DFT results

* rutile TiO2 with 2 Ga for Ti and 1 O vacancy in 8 formula units, lowest arrangement found, (001) film at -2% biaxial strain, space group Cm, the ideal rutile cell's axes a ≤ b, single domain at 0 K and fixed strain: r2SCAN+rVV10 with PBEsol's Born charges and ε∞ (remark: this method missed its lab check; functionals disagree on whether it's polar; r2SCAN+rVV10 missed a lab check of how strain shifts anatase's soft mode; undoped rutile TiO2 comes out much too soft) polarization induced by 1 MV/cm (normal to the film, in the softer sense) 4.75 μC/cm², energy density stored at 1 MV/cm (normal to the film, in the softer sense) 2.37 J/cm³
* rutile-type TiO2 with 1 Si substituted for Ti per 8 formula units, (110) film clamped to the lattice of RuO2, space group P1, the ideal rutile cell's axes a ≤ b, single domain at 0 K and fixed strain: DFT (LDA) (remark: the same calculation in r2SCAN+rVV10 missed its lab check; for one orientation of the dopants; seems to include a switch that may be irreversible; the cell is polar, so this may be a frozen ferroelectric's response; r2SCAN+rVV10 missed a lab check of how strain shifts anatase's soft mode; undoped rutile TiO2 comes out much too soft) polarization induced by 1 MV/cm (normal to the film, in the softer sense) 13.35 μC/cm², energy density stored at 1 MV/cm (normal to the film, in the softer sense) 6.13 J/cm³
* Be-alloyed rock-salt MgO containing 1 Be in place of Mg per 16 formula units, (111) film at -2% biaxial strain, space group Cm, pseudocubic axes a ≤ b ≤ c, single domain at 0 K and fixed strain: r2SCAN+rVV10 with PBEsol's Born charges and ε∞ (remark: not checked against measurements; r2SCAN+rVV10 missed a lab check of how strain shifts anatase's soft mode; r2SCAN+rVV10 misses the rise in permittivity seen in real (Be,Mg)O films) polarization induced by 1 MV/cm (normal to the film, in the softer sense) 0.79 μC/cm², energy density stored at 1 MV/cm (normal to the film, in the softer sense) 0.40 J/cm³
* rutile-phase TiO2 containing 2 Al in place of Ti and 1 vacant O site per 16 formula units, lowest arrangement found, (100) film at -2% biaxial strain, space group Cm, the ideal rutile cell's axes, single domain at 0 K and fixed strain: DFT-PBEsol (remark: the same calculation in r2SCAN+rVV10 missed its lab check; the rutile cell can't hold a distortion that may lower it; the cell is polar, so this may be a frozen ferroelectric's response; r2SCAN+rVV10 missed a lab check of how strain shifts anatase's soft mode; undoped rutile TiO2 comes out much too soft) polarization induced by 1 MV/cm (normal to the film, in the softer sense) 8.68 μC/cm², energy density stored at 1 MV/cm (normal to the film, in the softer sense) 4.00 J/cm³